With MACE-MPA-0 (machine-learned potential), we obtain for tetragonal Pb2ZrSnO6 (P4mm, tetragonal) a lowest optical-branch frequency at the BZ center (negative for an imaginary mode) of -54.25 cm^-1.

With GFN1-xTB (tight binding), we obtain for CuPt-ordered GaAlAs2 (R3m, rhombohedral) (-2.25% uniaxial strain along [0001], other dimensions held) a lowest optical-branch frequency at the BZ center (negative for an imaginary mode) of 38.86 cm^-1.

Calculations on orthorhombic SrMn2O3 (Cmmm, orthorhombic) with CHGNet 0.3.0 (machine-learned potential) yield a lowest optical-branch frequency at the BZ center (negative for an imaginary mode) of -85.65 cm^-1.

Calculations on tetragonal Ga4PNSb2 (I-4, tetragonal) with DFT-LDA yield a lowest optical-branch frequency at the BZ center (negative for an imaginary mode) of 73.42 cm^-1.

Calculations on tetragonal In2PN (P-4m2, tetragonal) with MACE-MPA-0+D3(BJ) (machine-learned potential) yield a lowest optical-branch frequency at the BZ center (negative for an imaginary mode) of 77.85 cm^-1.

With PW91, we obtain for D022 TaAl3 (I4/mmm, tetragonal) (remark: doubtful: differences from other cells or methods may come from unequal k-meshes, smearings or other settings) a lowest optical-branch frequency at the BZ center (negative for an imaginary mode) of 154.8 cm^-1.

With DFT-LDA, we obtain for trigonal CoAl2 (P-3m1, trigonal) a lowest optical-branch frequency at the BZ center (negative for an imaginary mode) of 178.8 cm^-1.

Calculations on hexagonal-diamond Ge (at 3 GPa) with PET-MAD-S 1.6 (machine-learned potential) yield a lowest optical-branch frequency at the BZ center (negative for an imaginary mode) of 58.37 cm^-1.